According to harmonic transition-state theory on r2SCAN+rVV10//rev-vdW-DF2, Al(N(CH3)2)2F → Al(N(CH3)2)F + N(CH3)2 (all species adsorbed, RhAl(110), Al/Rh termination) (remark: the same calculation in rev-vdW-DF2 missed its lab check on barriers) has a log10 kf(200 °C) in s⁻¹ of 6.4, a log10 kf(300 °C) in s⁻¹ of 7.6, a log10 kf(400 °C) in s⁻¹ of 8.5, a log10 kb (s⁻¹ per site, unit coverages) at 300 °C of 8.0 and a base-10 logarithm of the reactive sticking coefficient at 300 °C of 0.0.
According to harmonic transition-state theory on rev-vdW-DF2, the reaction Cu(hfac)2* → Cu(CF3C(O)CC(CF3)O)(hfac)* + H* on Al-terminated θ-CuAl2(001) precovered with 21.9 Cu per nm² (1.83 nm² cell, hfac: hexafluoroacetylacetonate) (remark: this method missed its lab check on clean surfaces' barriers; the surface itself rearranges; the layer rearranges into a lower form than its reference; it may split as it lands; counts from the reactant's rearranged layer; the layer is metastable; may be too fast, as any rise to the separated fragments isn't counted) has a log10 kf(200 °C) in s⁻¹ of -2.0, a log10 kf(300 °C) in s⁻¹ of 0.5 and a log10 kf(400 °C) in s⁻¹ of 2.3.
According to harmonic transition-state theory on r2SCAN+rVV10//rev-vdW-DF2, the reaction CH3NC(CH)O* + O* → CH3NC(C)O* + OH* on Ru(10-11) (remark: the same calculation in rev-vdW-DF2 missed its lab check on barriers) has a log10 of the site-normalized forward rate constant in s⁻¹ at unit coverages, 200 °C of 0.1, a log10 of the site-normalized forward rate constant in s⁻¹ at unit coverages, 300 °C of 2.3, a log10 of the site-normalized forward rate constant in s⁻¹ at unit coverages, 400 °C of 3.9 and a log10 kb (s⁻¹ per site, unit coverages) at 300 °C of 2.2.
According to harmonic transition-state theory on rev-vdW-DF2, the reaction Rh(CH2CHCH2)* + O* → Rh(CH2CHCH)* + OH* on Rh(111) (remark: this method missed its lab check on barriers) has a log10 of the site-normalized forward rate constant in s⁻¹ at unit coverages, 200 °C of -0.2, a log10 of the site-normalized forward rate constant in s⁻¹ at unit coverages, 300 °C of 2.0, a log10 of the site-normalized forward rate constant in s⁻¹ at unit coverages, 400 °C of 3.6 and a log10 kb (s⁻¹ per site, unit coverages) at 300 °C of 2.9.
According to harmonic transition-state theory on r2SCAN+rVV10//rev-vdW-DF2, the dissociation of adsorbed BHCl into adsorbed BCl and H on Mo(110) (remark: the same calculation in rev-vdW-DF2 missed its lab check on barriers) has a log10 kf(200 °C) in s⁻¹ of 11.2, a log10 kf(300 °C) in s⁻¹ of 11.5, a log10 kf(400 °C) in s⁻¹ of 11.8 and a log10 kb (s⁻¹ per site, unit coverages) at 300 °C of 9.8.
At the harmonic transition-state theory on optB88-vdW//rev-vdW-DF2 level, AlI(ad) + H(ad) → Al(ad) + HI(ad) on Al/Co-terminated CoAl(110) (remark: the same calculation in rev-vdW-DF2 missed its lab check on barriers; no saddle, and the path may rise further) shows a log10 of the site-normalized forward rate constant in s⁻¹ at unit coverages, 200 °C of -9.3, a log10 of the site-normalized forward rate constant in s⁻¹ at unit coverages, 300 °C of -5.3 and a log10 of the site-normalized forward rate constant in s⁻¹ at unit coverages, 400 °C of -2.4.
At the harmonic transition-state theory on rev-vdW-DF2 level, the dissociation of adsorbed CH3N(CH2)CH3 into adsorbed CH3N(CH)CH3 and H on Co(0001) (remark: this method missed its lab check on barriers) shows a log10 kf(200 °C) in s⁻¹ of 8.7, a log10 kf(300 °C) in s⁻¹ of 9.5, a log10 kf(400 °C) in s⁻¹ of 10.1 and a log10 kb (s⁻¹ per site, unit coverages) at 300 °C of 8.0.
At the harmonic transition-state theory on rev-vdW-DF2 level, CH3CH(CH3)NCHCHNC(CH)CH3(ads) → CH3C(CH)NCHCHNC(CH3)CH3(ads) + H(ads) on NiAl(110) with mixed Al/Ni termination (remark: this method missed its lab check on barriers) shows a log10 kf(200 °C) in s⁻¹ of 3.9, a log10 kf(300 °C) in s⁻¹ of 5.6, a log10 kf(400 °C) in s⁻¹ of 6.7 and a log10 kb (s⁻¹ per site, unit coverages) at 300 °C of 6.8.